Calculated properties

When P42/nmc-phase HfO2 with 12.5% Al and 6.25% Ti cation substitution, compensated by vacancies on 3.12% of the O sites (stress-free, one quasi-random Hf26Al4Ti2O62 cell) is calculated with HSE06 on r2SCAN+rVV10 geometries (remark: not checked against measurements; the tetragonal cell is distorted, and is tetragonal only on average), the theoretical VBM–CBM gap (counting any defect levels) is 4.72 eV.